Computed values

Compound, Symmetry, Case, Theory, Remark, Workfunction [eV], measured
FeTeS(100) surface, Pmn2_1, thickness t = 7.2 Å, PBEsol, doubtful, 4.86, -
delafossite copper indium oxide(10-10) surface, -, thickness t = 6.8 Å, PBE+D3(BJ), -, 5.62, -
TeSe(001) surface, P4/mmm, thickness t = 9.4 Å, PBE, -, 4.41, -
MoP (molybdenum phosphide), P-6m2, "(11-20) slab, thickness t = 4.8 Å", PBE, -, 4.74, -
Ag (elemental silver), -, "(111) slab, thickness t = 21.1 Å", r2SCAN+SOC, -, 4.38, work function = 4.48 eV ((111) face)
WMo2(001) surface, I4/mmm, thickness t = 9.4 Å, PBEsol, -, 3.97, -
PdPtSn8(100) surface, C222, thickness t = 6.4 Å, PBE, -, 3.97, -
YRu2Si2(100) surface, I4/mmm, thickness t = 6.2 Å, PBE, -, 4.36, -
α-B, R-3m, "(0001) surface, 4.2 Å film", PBEsol, -, 5.18, B (amorphous): work function = 4.45 eV
WC-type niobium mononitride(11-20) surface, -, thickness t = 4.4 Å, r2SCAN+rVV10, -, 3.92, NbN (phase not stated): work function = 3.92 eV
CoNi2Si6(100) surface, I4/mmm, thickness t = 7.6 Å, PBE, -, 4.88, -
Pd3Ni, C2/c, "(001) surface, 8.8 Å film", LDA, -, 5.55, -
Hf3ZrN4, Imm2, "(100) surface, 4.7 Å film", r2SCAN+rVV10, -, 3.99, -
NaPtInPb, F-43m, "(110) surface, 4.9 Å film", PBEsol, -, 3.13, -
NbNi3(100) surface, Pmmn, thickness t = 4.3 Å, r2SCAN, -, 4.81, -
TiSiGe(100) surface, C2/m, thickness t = 6.9 Å, PBEsol, -, 4.25, -
VPBr, P6_3mc, "two-dimensional structure, layer count 2", PBE+D3(BJ), doubtful, 5.25, -
TiWRh2, P4/mmm, "(110) surface, 7.9 Å film", PBE, -, 4.21, -
Ti2SiGe3(100) surface, C2, thickness t = 4.3 Å, PBE, -, 4.43, -
Cs4PF(100) surface, Pmn2_1, thickness t = 11.4 Å, WC, doubtful, 0.78, -
Ni2GeSi(010) surface, P2_1/m, thickness t = 3.4 Å, PBE, -, 4.54, -
alpha-titanium(III) chloride, R-3, "two-dimensional structure, layer count 2", PBE+D3(BJ), -, 5.22, -
SnGeO4, -, "slab model of the (010) surface, slab thickness of about 7 Å, indexed in the ordered cell, O atoms nearest the surface replaced with Se", PBE, -, 4.88, -
delta′-dititanium nitride(001) surface, -, thickness t = 6.6 Å, rev-vdW-DF2, -, 3.70, -